| formula | symmetry | system | theory | remark | result |
|---|---|---|---|---|---|
| CuAl2 | I4/mcm | sulfur interstitial defect (S_i), θ phase structure, 96-site supercell | r²SCAN | not checked against measurements; the lone S has another site of nearly the same energy | energetic preference over off-centered S on a vacant Al site at the Al-rich limit 0.04 eV; energetic preference over off-centered S on a vacant Cu site at the Al-rich limit 0.75 eV |
| Rh | Fm-3m | hydrogen interstitial defect (H_i), 108-site supercell | r²SCAN | not checked against measurements | site preference ΔE = E(off-center H in V_Rh) − E(this configuration), with any replaced atom referenced to the bulk 1.32 eV |